Simulation summary

w-GaN:In with In at 50% of cation sites, stress-free, Ga<sub>24</sub>In<sub>24</sub>N<sub>48</sub> SQS supercell, one configuration; r2SCAN+rVV10 (remark: not checked against measurements); longitudinal sound speed along c at open circuit 6.79 km/s
InGaZnO<sub>4</sub> in a low-density amorphous state at 4.75 g/cm³, O atom (bonded to 2 Ga and 1 Zn; 3.14 Å from the defect) at an O vacancy (charge 0; the missing O was bonded to 1 In, 1 Ga and 1 Zn; nearest metals In at 1.5 Å, Zn at 1.7 Å, Ga at 2.7 Å, Zn at 2.9 Å and Zn at 3.5 Å); HSE06 on r2SCAN geometries (remark: such values missed their lab check; a learned potential made the glass; includes a lasting rearrangement of the glass); quadrupole coupling C_Q of ¹⁷O 4.80 MHz
gallium nitride (GaN), substitutional fluorine on the nitrogen site (F<sub>N</sub>), spin-polarized, total moment 0 μB at charge state +2 and 1 μB at charge state +1; HISS + one-dimensional multiphonon theory with HSE06 coupling (remark: one charge is never the lowest (negative U); one vibration describes it poorly; from an extrapolated curve; near or past the s-wave limit, so it only shows fast capture; such values missed their lab check badly, and real capture can be far faster); direct multiphonon capture cross-section at 300 K (electron capture at charge +2) 1e-12 cm²
amorphous multicomponent oxide with In, Ga and Zn cations in a mole ratio of 4:2:3, In atom (bonded to 5 O and 1 H; to 6 O without the defect; 1.91 Å from the defect) at interstitial H (charge -1; as H on metal; nearest metals In at 1.9 Å, In at 1.9 Å, Zn at 3.5 Å, Zn at 3.5 Å and In at 3.6 Å); r²SCAN (remark: such values missed their lab check, which had only other elements; a learned potential made the glass; usually not the lowest form at this charge; includes a lasting rearrangement of the glass); quadrupole coupling C_Q of ¹¹⁵In 102 MHz; field-gradient asymmetry η 0.81
the gas-phase dissociation ZnEt2(SMe2)⁻ (in loosely held pieces) → ZnEt(SMe2) + C2H5⁻; ωB97M-V//ωB97X-D3(BJ) (remark: not checked against measurements; more diffuse functions might bind the anion more; the ion is at best metastable; a dipole-bound anion wouldn't show in this basis); dissociation energy at 0 K 2.59 eV
H atom elimination from NH<sub>3</sub> upon gas-phase electron capture to leave the NH<sub>2</sub>⁻ anion; PBE0-D3(BJ)//ωB97X-D3(BJ) (remark: not checked against measurements); thermochemical threshold energy at 0 K 3.87 eV
Cu in Fm-3m, cleavage through a sheet of Zr on Cu sites in the (111) plane, 4.52 Zr per nm² or 1 per 4 primitive cells of the plane, neutral cell, cut between atomic planes 2.06 Å apart; r²SCAN (remark: not checked against measurements); change in the rigid work of separation per Zr atom (from the pure crystal's) -0.44 eV; peak traction (in rigid separation) 19.7 GPa; relative change in the peak traction (from the pure crystal's) -11.3 %
PH3 adsorbed on β-Si3N4(0001) with 6.0 NH2 and 6.0 NH per nm², coverage 0.67 per nm², intact; r2SCAN+rVV10; shortest nonbonded distance from adsorbate P to surface N 3.27 Å; largest change in P-H bond length on adsorption 0.005 Å